DFT results

r2SCAN+rVV10 gives rutile TiO2 with 1 Zn for Ti and 2 F for O in 16 formula units (lowest arrangement found, stress-free, space group C2/m, the ideal rutile cell's axes a ≤ b) (remark: not checked against measurements; functionals disagree on whether it's polar; undoped rutile TiO2 comes out much too soft; includes local shifts around the defects) an ionic polarization calculated from formal charges of 0.0 μC cm⁻².